Calculated properties

## Hf1 Nb1 Pd1 (P4/nmm)
r2SCAN results
imaginary part of the dielectric constant due to interband transitions at 0.5 eV: 76
imaginary part of the dielectric constant due to interband transitions at 0.75 eV: 51
imaginary part of the dielectric constant due to interband transitions at 1 eV: 38
imaginary part of the dielectric constant due to interband transitions at 1.25 eV: 31
imaginary part of the dielectric constant due to interband transitions at 1.5 eV: 25
imaginary part of the dielectric constant due to interband transitions at 2 eV: 20

## Bi1 Ga1 O6 Sr2 (I4/m)
r2SCAN results
valence-band hole effective mass within the ab plane: 3.5 m0
hole mass parallel to the c-axis: 1.3 m0